gaseous NH3, name: ammonia by ωB97X-D3(BJ) → zero-point energy 0.940 eV
gaseous InH(OH)2, name: hydridodihydroxoindium by ωB97X-D3(BJ) → zero-point energy 0.885 eV, lowest harmonic wavenumber 140 cm-1, highest harmonic wavenumber 3909 cm-1
gaseous GaH2(NHtBu), name: (tert-butylamido)dihydridogallium by ωB97X-D3(BJ) → zero-point energy 4.162 eV
gaseous W(CO)5(NCMe)⁻, doublet, in loosely held pieces, anion of: (acetonitrile)pentacarbonyltungsten by ωB97X-D3(BJ) → zero-point energy 2.355 eV
gaseous InCl2(OMe), name: dichloro(methoxo)indium by ωB97X-D3(BJ) → zero-point energy 1.193 eV, lowest harmonic wavenumber 49 cm-1, highest harmonic wavenumber 3107 cm-1
gaseous GeOBr2, name: dibromooxogermanium by ωB97X-D3(BJ) → zero-point energy 0.134 eV
gaseous GaH2Ph, name: dihydrido(phenyl)gallium by ωB97X-D3(BJ) → zero-point energy 2.853 eV
gaseous As(SiH3)3⁺, doublet, cation of: tris(silyl)arsine by ωB97X-D3(BJ) → zero-point energy 2.085 eV
gaseous InMe(vinyl)⁻, singlet, anion of: methyl(vinyl)indium by ωB97X-D3(BJ) → zero-point energy 2.001 eV
gaseous NiI(NH2)⁺, doublet, rearranged, cation of: amidoiodonickel by ωB97X-D3(BJ) (remark: a ground state's spin is unsure) → zero-point energy 0.769 eV, lowest harmonic wavenumber 113 cm-1, highest harmonic wavenumber 3596 cm-1
gaseous Cu(NH2)⁻, doublet, anion of: amidocopper by ωB97X-D3(BJ) → zero-point energy 0.627 eV
gaseous GaH2(OMe)⁻, doublet, anion of: dihydrido(methoxo)gallium by ωB97X-D3(BJ) → zero-point energy 1.430 eV, lowest harmonic wavenumber 100 cm-1, highest harmonic wavenumber 2971 cm-1
gaseous TaCl4(acac)⁺, doublet, cation of: (acetylacetonato)tetrachlorotantalum by ωB97X-D3(BJ) → zero-point energy 3.198 eV
gaseous SnEt2Cl⁻, singlet, anion of: chlorodiethyltin by ωB97X-D3(BJ) → zero-point energy 3.528 eV
gaseous RhI(CO)2⁻, doublet, anion of: dicarbonyliodorhodium by ωB97X-D3(BJ) → zero-point energy 0.425 eV, lowest harmonic wavenumber 22 cm-1, highest harmonic wavenumber 2044 cm-1
gaseous HfH(vinyl)3, name: hydridotrivinylhafnium by ωB97X-D3(BJ) → zero-point energy 3.524 eV
gaseous CF3CH2⁻, singlet, anion of: 2,2,2-trifluoroethyl radical by ωB97X-D3(BJ) → zero-point energy 0.993 eV, lowest harmonic wavenumber 241 cm-1, highest harmonic wavenumber 3162 cm-1
gaseous Cr(CO)3⁺, sextet, cation of: tricarbonylchromium by ωB97X-D3(BJ) → zero-point energy 0.580 eV, lowest harmonic wavenumber 37 cm-1, highest harmonic wavenumber 2310 cm-1
gaseous BMeI2⁺, doublet, rearranged, cation of: diiodo(methyl)borane by ωB97X-D3(BJ) → zero-point energy 1.116 eV, lowest harmonic wavenumber 65 cm-1, highest harmonic wavenumber 3169 cm-1
gaseous Y(SH)2⁻, singlet, anion of: bis(sulfanyl)yttrium by ωB97X-D3(BJ) → zero-point energy 0.445 eV, lowest harmonic wavenumber 53 cm-1, highest harmonic wavenumber 2605 cm-1
gaseous CrCp⁻, septet, anion of: (cyclopentadienyl)chromium by ωB97X-D3(BJ) → zero-point energy 2.224 eV
gaseous MoOCl3, name: trichlorooxomolybdenum by ωB97X-D3(BJ) → zero-point energy 0.193 eV, lowest harmonic wavenumber 39 cm-1, highest harmonic wavenumber 1117 cm-1
gaseous BaS⁺, doublet, cation of: barium monosulfide by ωB97X-D3(BJ) → zero-point energy 0.022 eV, harmonic wavenumber 349 cm-1
gaseous AlF2(NH2), name: amidodifluoroaluminium by ωB97X-D3(BJ) → zero-point energy 0.847 eV, lowest harmonic wavenumber 204 cm-1, highest harmonic wavenumber 3718 cm-1